DFT results

DFT-PBEsol gives the (11-20) trigonal GaAlPSb surface (P3m1, No. 156) (8.2 Å film) a surface energy of 0.46 J m-2.

PBE+D3(BJ) predicts that a sheet of rhombohedral Al2SeS (R3m, No. 160) (1 layer) has a theoretical direct gap E_g,dir of 2.700 eV.

PET-OMat-S (machine-learned potential) gives a neutral Hf antisite on the Al site (site 1 of 4) in rhombohedral Al4HfZrC5 (R3m, No. 160) (33-atom cell, from the pure elements) a formation energy E_f of -0.61 eV.

DFT-PBEsol gives the (11-20) trigonal GaVC2 surface (P3m1, No. 156) (5.1 Å film) a mean density of states in a window of roughly ±0.2 eV centred on E_F of 0.343 states/eV per atom.

DFT (LDA) predicts that the (001) tetragonal ScAg2 surface (I4/mmm, No. 139) (9.0 Å film) has a WF of 4.77 eV.

SevenNet-0 (machine-learned potential) gives PbSiGe6 (Amm2) an E_f of 0.10 eV per atom.

DFT-PBEsol gives the (0001) surface of Ta2WCo9 (R-3m) (12.3 Å film) a mean density of states in a window of roughly ±0.2 eV centred on E_F of 1.306 states/eV per atom.

DFT-r2SCAN gives monoclinic SnPbSi4C3Ge3 (Cm, No. 8) an E_f of 0.46 eV per atom.

rev-vdW-DF2 predicts that rhombohedral C (R-3m, No. 166) has a lattice constant a of 2.465 Å, a unit-cell edge length c of 20.43 Å, a volumetric mass density of 2.226 g/cm^3, a mean nearest-neighbour distance of 1.423 Å and an average interlayer spacing of 3.405 Å. Measurements on C (hexagonal diamond, P63/mmc) find a density of 3.51 g/cm³ (theoretical density).

DFT-PBEsol gives the (110) cubic HfCu surface (Pm-3m, No. 221) (9.0 Å film) a surface energy of 1.88 J m-2.

DFT-PBE predicts that the (111) cubic Ag3Zn surface (Pm-3m, No. 221) (6.9 Å film) (remark: doubtful) has a mean density of states in a window of roughly ±0.2 eV centred on E_F of 0.339 states/eV per atom.

DFT-PBEsol gives the (110) cubic MgIr2Si surface (Fm-3m, No. 225) (4.2 Å film) a mean density of states in a window of roughly ±0.2 eV centred on E_F of 0.813 states/eV per atom.